Calculated properties

MnLaSbO6 in #149
functional: HSE
computed Eg: 4.0 eV